Computed values

HSE06 on r²SCAN+rVV10 geometries predicts that Hf0.5Zr0.5O2 with the monoclinic P21/c structure, Ca acceptors on 3.12% of the cation sublattice, O-site vacancies (1.56%) providing charge compensation (on a (001) polar-phase template at +2% epitaxial strain, in its own energetically favored orientation, one Zr16Hf15CaO63 quasirandom configuration) (remark: not checked against measurements) has a highest occupied state relative to that of the polar Pca2_1 film (anion alignment) of 0.06 eV and a conduction band edge relative to that of the polar Pca21 film, with levels aligned at the anions of 0.34 eV.
DFT-r2SCAN gives an O atom (bonded to 1 In and 2 Ga; 3.09 Å from the defect) at interstitial H (charge -1; as H on metal; nearest metals In at 1.7 Å, In at 3.1 Å, In at 3.3 Å, Ga at 3.6 Å and Zn at 3.7 Å) in a-In–Ga–Zn–O with cation ratio In:Ga:Zn = 3:1:2 (remark: not checked against measurements; a learned potential made the glass; usually not the lowest form at this charge; without the cell's charged background, about 0.2 eV higher per unit of positive charge; with the core hole its sign may differ) an initial-state contribution to the O 1s binding energy shift from the average over O atoms in the defect-free film of 0.34 eV and an initial-state chemical shift of the O 1s XPS binding energy from the same atom's defect-free value of -0.11 eV.
transition-state theory on r²SCAN-D4//PBE0-D3(BJ) with Lindemann falloff predicts that the gas-phase reaction Ni(Me-amd)2 → Ni(CH3NC(CH3)NCH2) + HMe-amd (HMe-amd: N,N'-dimethylacetamidine, Me-amd: N,N'-dimethylacetamidinate) (remark: the same calculation in ωB97M-V missed its lab check on main-group rates; the saddle lies below the separated products; a ground state's spin is unsure; a bond opens before this saddle, over an unknown barrier) has a log10 of the upper limit to the rate constant in s⁻¹ at 300 °C in 100 Pa of N2 of -5.1.
transition-state theory on optB88-vdW//r²SCAN+rVV10 predicts that the reaction [CHO2]* + HfCp(NMe2)3 → NMe2* + [CHO2]Hf(C5H5)(NMe2)2* (HfCp(NMe2)3 = (cyclopentadienyl)tris(dimethylamido)hafnium) at a full inhibitor layer of HCOOH (bound by HCOOH → CHO2* + ½ H2; 7.6 per nm²), less one molecule per cell, on bare Ru(0001) (1.57 nm² cell, gas at 10 Pa) (remark: not checked against measurements; with estimated vibrations) has a decadic logarithm of the rate coefficient in s⁻¹ for reaction out of the adsorbed state at 250 °C of -14.4.
r²SCAN+rVV10 on r²SCAN geometries predicts that interstitial Rh in amorphous SiO2 (charge state +3, EF at midgap, averaged over the lowest-energy site of each cell) (remark: not checked against measurements; a learned potential made the glass) has a solution energy with bulk rhodium as the reference state of 10.22 eV and an E_sol (ref. free Rh atom) of 4.44 eV.
ωB97M-V/SMD//B3LYP-D4 gives the Si(NH2)2(NHSiH3)2 + H2O reaction yielding NH3 + Si(OH)(NH2)(NHSiH3)2 in water (1 mol dm⁻³ in pure water, undissociated forms, no explicit solvent) (remark: checked against only a few measurements) a ΔG of reaction (25 °C) of -49.8 kJ/mol and an electronic reaction energy ΔE of -38.3 kJ/mol.
r²SCAN on HSE06 geometries gives the B–Ga complex (B_Si–Ga_Si) in quartz (SiO2) (P3221, trigonal) (charge -1, spin 1/2, about C1 symmetry, nucleus: Si with 4 O at 1.59 to 1.63 Å, 3.77 Å from the atom with the most spin) (remark: the isotropic part lacks core polarization) a ²⁹Si isotropic hyperfine coupling constant of 0.64 MHz and a ²⁹Si anisotropic hyperfine parameter b (with A∥ = a + 2b) of -0.27 MHz.
DFT-r2SCAN predicts that a Ga atom (bonded to 4 O at 1.77 to 1.90 Å) in a-In–Ga–Zn–O with cation ratio In:Ga:Zn = 2:1:3 (defect-free, melt-quenched sample 2) (remark: such values missed their lab check; a learned potential made the glass) has a ⁷¹Ga C_Q of -15.0 MHz and a η (EFG) of 0.62.
DFT-r2SCAN gives a Zn atom (bonded to 4 O; 3.01 Å from the defect) at interstitial H (charge -1; as H on metal; nearest metals Zn at 1.6 Å, Ga at 1.9 Å, Zn at 2.7 Å, Zn at 3.0 Å and Zn at 3.6 Å) in amorphous InGaZnO4 (remark: not checked against measurements; a learned potential made the glass; usually not the lowest form at this charge; without the cell's charged background, about 0.2 eV higher per unit of positive charge; with the core hole its sign may differ) an initial-state contribution to the Zn 1s binding energy shift from the average over Zn atoms in the defect-free film of -0.43 eV and an initial-state chemical shift of the Zn 1s XPS binding energy from the same atom's defect-free value of -0.07 eV.
binary-encounter-Bethe (BEB) theory on Hartree-Fock orbitals with an ωB97M-V threshold predicts that gaseous SiF3(Me-amd) (name: (N,N'-dimethylacetamidinato)trifluorosilane) (remark: not checked against measurements) has a σ_max (total electron-impact ionization) of 17.4 Å² and an incident electron energy at maximum ionization cross section of 93 eV.
HISS + transition-state theory with a kT/h prefactor gives a Si dangling bond (backed by three C) near the interface of SiO2 on 4H-SiC(11-20) (0.8 Å into the 4H-SiC from interface 2, total charge +1, reaction: Si-H + H in a bond of the channel → bare Si + H2) (remark: one path at one site in one model; an end point may not be fully relaxed; a higher saddle may be missing; more than one step, with one saddle converged; the same calculation in HSE06 missed its lab check) a log10 of the ZPE-corrected reverse rate constant in s⁻¹ at 125 °C of -2.3 and a log10 of the ZPE-corrected reverse rate constant in s⁻¹ at 400 °C of 4.2.
r²SCAN+rVV10 gives iPrOH adsorbed on amorphous HfO2 with 6.7 OH per nm² (undissociated, 0.84 molecules/nm²) (remark: one small patch, and a learned potential made the glass) an adsorbate charge state from Bader charge analysis (net charge, electron gain negative) of 0.01 e and a vacuum level shift ΔE_vac due to adsorption of -0.17 eV.
RPBE gives Zr substituting for Ni at the Σ3 (112)[1-10] symmetric tilt grain boundary in CsCl-type NiAl (one solute atom per 0.80 nm²) (remark: not checked against measurements) a ΔE_seg for the lowest-energy segregation site, bulk NiAl substitutional reference (negative = attractive) of -0.85 eV.
DFT-PBEsol gives the planar-constrained layered hexagonal phase of GaN with 2.08% of the cations replaced by Be and 2.08% of the anions by O (0 GPa, Ga47BeN47O quasirandom supercell, single configuration) (remark: not checked against measurements) a cell length a of 3.295 Å and a lattice parameter c of 4.743 Å.
DD-r²SCAN gives a substitutional P impurity at the Al site (P_Al) in corundum (Al2O3) (most stable geometry for each charge state) (remark: not checked against measurements) an E(+2/0) - E_VBM of 6.05 eV, a d(ET − EV)/dp, +2/0 level of 30 meV/GPa and a d[EC − ε(+2/0)]/dP of 20 meV/GPa.
r²SCAN on PBEsol geometries gives Cr solute substituting for Mo at the screw dislocation with Burgers vector 1/2⟨111⟩ in Mo (Im-3m, cubic) (slip vector 1/2⟨111⟩, line sense along ⟨111⟩, one defect per 8.1 Å of dislocation length) (remark: this method missed its lab check in other metals) a defect–dislocation binding energy, positive for attraction of 0.14 eV.
DD-RSH-CAM predicts that a substitutional Re impurity at the Si site (Re_Si) in sinoite (Si2ON2) has a ZPL (e⁻ capture at q = +1) of 4.52 eV, a reorganization energy for electron capture by the q = +1 defect of 0.83 eV, a mean phonon energy Eph for capture of an electron by the +1 charge state of 114 meV, a lower-bound estimate of the Huang–Rhys parameter S for electron trapping in charge state +1 of 7.3, a classical barrier for electron capture by multiphonon emission at a center of charge +1 of 4.08 eV and an emission maximum assuming radiative electron capture by a center of charge +1 of 3.69 eV.
ωB97M-V//ωB97X-D3(BJ) predicts that the gas-phase dissociative electron attachment e⁻ + SnMe2(OMe) → SnMe2⁻ + OCH3 (remark: not checked against measurements) has a reaction threshold energy from thermochemistry at 0 K of 1.49 eV.
r²SCAN ΔSCF on r²SCAN+rVV10 geometries predicts that an O atom (bonded to H and C, and to Ta of the surface) of intact adsorbed iPrOH on clean (100) facet of the cubic polymorph of TaN (distorted structure) (at a coverage of 0.65/nm²) (remark: its lab check passed, but had no case like this; the thin slab distorts; the surface is metastable, as it has a lower form; the slab is probably too thin, so it may be 0.4 eV off) has a BE(O 1s) relative to the Fermi edge with single-line experimental calibration of 534.40 eV.
DFT-PBEsol gives a stack of orthorhombic Hf0.5Zr0.5O2 between W(001) electrodes with 6.0 more O per nm² (remark: one small model of the interface) a ΔN_Bader/A of the electrode (positive for electrons gained) of -7.01 per nm².
r²SCAN+rVV10 gives the originally adsorbate-free (111) facet of bixbyite Y2O3 after an uptake of 0.5 HCl per nm² (1.94 nm² slab cell) a mean Bader charge of added H bonded to 1 O of 0.57 e and a ⟨d(H–O)⟩ for added H bonded to 1 O of 0.962 Å.
DFT-HSE06 predicts that Cr in an interstitial position (Cr_i) in Ge4Se3S (P-1, triclinic) (ordered alloy) (remark: a lower state may be missing; less sure for a partly filled d or f shell; this method missed its lab check) has an E(+2/+1) - E_VBM of 0.67 eV and an E_CBM - E(+2/+1) of 0.79 eV.
PBEsol on r²SCAN+rVV10 geometries predicts that SrHfO3 (perovskite) (orthorhombic Pnma film, (001) epitaxy, isotropic in-plane strain 0%, pseudocubic axes b ≥ a) (remark: this method missed its lab check) has an optical relative permittivity parallel to a of 4.44, an ε∞ (E ∥ b) of 4.42 and a high-frequency dielectric constant along c of 4.44.
a collision-limit estimate on ωB97M-V//PBE0-D3(BJ) gives the gas-phase reaction PbCl2 → PbCl + Cl (remark: not checked against measurements; spin-orbit coupling is treated only roughly) a log10 k∞ (s⁻¹), upper bound, 200 °C of -20.0, a log10 k∞ (s⁻¹), upper bound, 300 °C of -13.8 and a log10 k∞ (s⁻¹), upper bound, 400 °C of -9.4.
RPBE//rev-vdW-DF2 gives the CH3CH2CH2 adsorbate on the Al/Rh-terminated RhAl(110) facet (remark: the same calculation in rev-vdW-DF2 missed its lab check) a formation energy ΔEf with respect to gaseous CH4 and H2 of 2.78 eV.
DFT-HSE06 gives the Pt–C complex (Pt_Si–C_i) in Si (charge -1, spin 1/2, about Cs symmetry, nucleus: Si with 4 Si at 2.34 to 2.36 Å, 3.24 Å from the atom with the most spin, mean of 2 alike) (remark: the isotropic part lacks core polarization) a ²⁹Si isotropic hyperfine coupling constant of -38.8 MHz and a ²⁹Si anisotropic hyperfine parameter b (with A∥ = a + 2b) of -3.98 MHz.
ωB97X-D3(BJ) gives the gas-phase silylation Ru(C2H5)Cp(CO)2 + SiHCl3 → Ru(SiCl3)Cp(CO)2 + C2H6 a R_Ru–C (reacting bond in reactant 1) of 2.13 Å, a Mayer bond order (MBO) of the reactive Ru–C bond in the first reactant of 0.91, a Hirshfeld partial charge on the Ru atom of the first reactant of 0.33 e, a H–Si interatomic distance for the bond undergoing reaction in the second reactant of 1.47 Å and a Mayer bond order of the second reactant's reacting hydrogen–silicon bond of 0.94.
transition-state theory on HSE06-D3(BJ)//r²SCAN+rVV10 gives the reaction MoOF3* + H2 → MoHOF2* + HF on amorphous Si3N4 (4.3 NH2 and 4.3 NH per nm²) with MoOF4 chemisorbed at a surface N-H site as N-MoOF3* after loss of HF (1.16 nm² supercell, gas pressure 10 Pa) (remark: not checked against measurements; its edge-sharing tetrahedra may be unusually reactive; one patch of a glass that a learned potential made; the slab has a lower form; with estimated vibrations) an Ea,des of the gaseous product at 250 °C (Arrhenius) of 0.41 eV and a log10 of the desorption rate constant of the gaseous product in s⁻¹ at 250 °C of 12.2.
DFT-r2SCAN predicts that Si substitution for Ni at the (110) TB in MnP-type NiSi (replacing Ni at a distance of 2.9 Å from the grain-boundary plane, 0.68 nm² per antisite atom) (remark: not checked against measurements) has a segregation energy relative to a substitutional site in bulk NiSi (negative = favorable segregation) of -0.29 eV.
PBEsol on r²SCAN+rVV10 geometries predicts that a missing O atom at the 180° domain boundary on (10-10) in wurtzite-phase ZnO (zigzag IDB*, defect charge +2 e, 1 defect/201 Å² of domain wall) (remark: not checked against measurements; uncorrected for its images' field, which can attract the wall) has a binding energy between defect and domain wall, Eb > 0 for attraction of 0.257 eV and an abs(ΔE) between the two domains of 0.002 eV.
r²SCAN-D4//ωB97X-D3(BJ) gives gaseous MgCl (name: magnesium monochloride) (remark: not checked against measurements) a vertical ionisation energy (VIE) of 7.85 eV, a first adiabatic ionization energy of 7.79 eV, an EA (vertical) of 1.28 eV, an AEA of 1.39 eV and an E(neutral) − E(anion) at the anion's equilibrium geometry of 1.49 eV.
r²SCAN+rVV10//rev-vdW-DF2 gives the reaction cyclo[C(CH3)(Si)CHCHCHCH]* → (MeCp)* + Si* on Si-terminated PtSi(011) (axes b < a < c) (remark: not checked against measurements) a reaction energy with each species adsorbed separately of -0.06 eV.